Simulation summary

formula; symmetry; system; method; margin from the conduction edge up to the lowest empty d level by G0W0 from r2SCAN+U [eV]
monoclinic V2O3; -; start: r²SCAN+U; spin-polarised G₀W₀@r2SCAN+U; 0.00
Sr3Fe2O5; Immm; start: r²SCAN+U; spin-polarised G₀W₀@r2SCAN+U; 1.75